crystal, case, theory, remark, result
interstitial O₂ molecule in 5:1:3 amorphous In-Ga-Zn oxide (ratio In:Ga:Zn), averaged over sites bordering voids, HISS, "a learned potential made the glass; not checked against measurements, and a related check on crystals missed", defect correlation energy U_eff 0.60 eV
an N vacancy near the interface of Si3N4 on the polar faces of Al0.25Ga0.75N, "5.5 Å into the amorphous Si3N4 from interface 1, the metal face, (0001), of Al0.25Ga0.75N against Si3N4, at a site bonded to 3 Si", TASK, one site in one model; the defect moves or rebonds away from this site; the same calculation in HSE06 missed its lab check, effective correlation energy U for defect charge q = 0 -1.25 eV